Within PBEsol+DMFT, orthorhombic MgV2O5 [Cmcm, #63] is found to have a theoretical energy gap of 1.20 eV.